Computed values

compound & symmetry & case & method & remark & result \\
\hline
free-standing ($\bar{1}$11) slab of monoclinic (P21/c) ZrO$_2$ with 6 cation layers & - & bare, 1 Ta_Zr + 1 N_O per 44 Å² cell, dopants in the second cation layer & one-shot HSE06 on r²SCAN+rVV10 orbitals and geometries & not checked against measurements & solution energy (taking up monoclinic TaON and giving off monoclinic ZrO2) 0.310 eV per Ta \\
non-crystalline HfO$_2$ carrying 6.7 OH per nm² of surface & - & surface Hf atom (bonded to 7 O; 2.6 Å below the adsorbate-free surface's top heavy atom) beside intact adsorbed Ta(NMe2)5, surface coverage 0.84 nm⁻² & r²SCAN+rVV10 & one small patch, and a learned potential made the glass; a bond of the surface opens & shortest bond length Hf-O 1.98 Å; longest bond length Hf-O 2.53 Å \\
a single Co adatom at a close-packed step of V(110) & - & - & PBEsol & the same calculation in r2SCAN+rVV10 missed its lab check on barriers; the adatom is metastable, as it's lower once it enters or rearranges the surface; functionals disagree on its spin & hopping barrier on the upper terrace 0.332 eV; hopping barrier along the step's foot 0.339 eV; barrier for descending the step by a hop, from its upper edge 1.394 eV; Ehrlich-Schwoebel barrier by a hop (descent saddle less terrace saddle) 1.165 eV; barrier for descending the step by exchange, from its upper edge 0.230 eV; Ehrlich-Schwoebel barrier by exchange (descent saddle less terrace saddle) 0.002 eV \\
gas-phase abstraction by atomic Cl from Ni(tmeda)Cl$_2$, giving Ni(CH$_3$N(CH$_3$)CH$_2$CHN(CH$_3$)CH$_3$)Cl$_2$ and HCl & - & tmeda: tetramethylethylenediamine & PBE0-D3(BJ)//ωB97X-D3(BJ) & the same calculation in ωB97M-V missed its lab check on activation energies; spin-contaminated; part of the path wasn't followed, so the barrier may be higher & activation enthalpy at 298 K (from separated reactants, doublet path) -56.6 kJ/mol \\
hexagonal wurtzite CdS (P6₃mc) containing 2.8×10²⁰ I per cm³ on S sites, 1.39% of them & - & ordered doping with neutral centers, lattice parameters constrained to undoped r2SCAN+rVV10 values, excluding spin-orbit coupling & r²SCAN & not checked against measurements & band velocity relative to the undoped band's (corrected for the array's band folding, at the Fermi surface) 1; spectral weight kept by the unfolded band (at the Fermi surface) 99 %; share of the band on I (at the Fermi surface) 0.6 %; share of the band on the replaced atom before doping (at the Fermi surface) 0.7 % \\
gaseous Ni(dmae)2 & - & name: bis(2-dimethylaminoethoxo)nickel & ωB97M-V//ωB97X-D3(BJ) & - & change in the cation's energy on relaxing from the neutral's geometry -0.34 eV \\
TS of the protolysis IrF6(g) + (CH3)2NNH2(g) → Ir(CH3N(CH3)NH)F5(g) + HF(g) & - & doublet PES & ωB97X-D3(BJ) & - & magnitude of the imaginary frequency 539 cm-1; total Hirshfeld charge on the first reactant's atoms -0.80 e; net spin population on the first reactant's atoms 0.12 \\
substitutional N on the O site in amorphous Ga-Zn-O (Ga:Zn = 2:1) & - & 6-site average, replaced O surrounded by 2 Ga and 1 Zn & HSE06 & a learned potential made the glass; not checked against measurements, and a related check on crystals missed & reaction energy of filling the O vacancy (negative if favourable) (from ½N2, charge +2 when empty and -1 when filled, Fermi level at the conduction band minimum) -1.19 eV \\
Si-O scission by HF with H$_3$PO$_4$ (aqueous, SiO$_2$ modeled as the cluster Si(OSiH$_3$)(OH)F-OSiH$_3$) & - & associative reaction path, 1 M etchant as a preformed complex, 3 added explicit waters & LC-ωPBE-D3(BJ)/SMD//B3LYP-D4 & this method missed its lab check & Gibbs energy barrier at 25 °C (largest rise from the reactants or any minimum reached first) 40.1 kJ/mol; log10 of the Eyring rate per bond in s⁻¹ (25 °C, 1 mol/L of preassociated etchant) 5.8 \\
initially clean GaAs(110) after adsorption of 4.4 O atoms per nm² & - & reaction O(g) → O(surface), simulation cell with a 1.35 nm² cross-section parallel to the surface & HSE06//r²SCAN+rVV10 & r2SCAN+rVV10 missed its lab check on metals; a rebuilt layer, which a real surface needn't reach & mean reaction energy (from zero up to this coverage) -5.12 eV \\
amorphous indium gallium oxide with an atomic In:Ga ratio of 2:1 & - & H atom (of a hydroxyl; nearest O at 1.011 and 1.57 Å; its O has Ga at 1.93 Å (which has 6 O), In at 2.08 Å (5 O)) at an O vacancy holding two H (charge +2; as one H on metal and a hydroxyl; the missing O was bonded to 2 In and 2 Ga; nearest metals Ga at 1.8 Å, Ga at 1.9 Å, In at 2.7 Å, In at 3.2 Å and Ga at 3.5 Å) & r²SCAN & such values missed their lab check, which had only other elements; a learned potential made the glass; includes a lasting rearrangement of the glass & quadrupole coupling C_Q of ²H 0.165 MHz; field-gradient asymmetry η 0.09 \\
Cu3Al & Pmmn & C at a vacancy of Cu near Cu on Al's site, with the a axis shorter than b & r²SCAN & not checked against measurements & formation energy relative to that of interstitial C next to a vacancy of Al -0.28 eV \\